First-principles data

Q: What does r²SCAN ΔSCF give for the $\mathrm{Ge_{Al}}$–$\mathrm{Hf_{Al}}$ pair in corundum (aluminum oxide) (charge 0, atom: Ge with 3 O at 1.87 Å, part of the defect) (remark: such values missed their lab check)?
A: The Ge 2p core-level shift with respect to Ge_Al in the +1 charge state is -2.28 eV, the Ge 2p BE shift due to initial-state effects, relative to the Ge-on-Al defect at q = +1 is -1.95 eV and the Ge 2p XPS shift due to final-state effects (referenced to germanium substituting for aluminum in the +1 charge state) is -0.33 eV.